CdCo₃N in Pm-3m, No. 221
functional: r2SCAN
rigidity modulus: 96.3 GPa
Young's modulus: 249 GPa
Poisson coefficient: 0.29
mass per unit volume: 9.02 g cm⁻³
B: 200 GPa
universal anisotropy index A^U: 0.07

Co₁₉P₁₂Zr₅ in P-62m, No. 189
functional: r2SCAN
average volume per atom: 11.9 A^3/atom